Simulation summary

Sc2SSeTe (P2_1/m) was studied in r²SCAN+D3(BJ), where its mean distance between the Sc site and its first-shell neighbors equals 2.688 angstrom.